{"compound": "Zn7S2Se2Te3", "space_group": "C2/m", "system": "on the lattice of Sn7S2Se2Te3", "method": "r2SCAN", "remark": "doubtful: the gap is so narrow that the bands may be crossed or inverted", "computed band gap Eg [eV]": 0.1}
{"compound": "Na2InYI6", "space_group": "R3", "method": "DD-PBE0", "computed band gap Eg [eV]": 4.1}
{"compound": "Ga4NP2As", "space_group": "Pmm2", "method": "HISS+SOC", "computed band gap Eg [eV]": 1.3}
{"compound": "RbNa5P2", "space_group": "P3m1", "method": "RS-DDH", "computed band gap Eg [eV]": 0.7}
{"compound": "SrMg5", "space_group": "F-43m", "method": "HSE06", "computed band gap Eg [eV]": 0.0}
{"compound": "Ag2HgGeTeS3", "space_group": "Cm", "method": "HSE06", "computed band gap Eg [eV]": 0.8}
{"compound": "SnHfSi2O8", "space_group": "C2/m", "system": "constrained to the SnGeSi2O8 lattice", "method": "v2-sregTM", "computed band gap Eg [eV]": 3.8}
{"compound": "YLuH4", "space_group": "P4/mmm", "system": "superlattice with a 1 + 1 repeat", "method": "HISS+SOC", "computed band gap Eg [eV]": 0.0}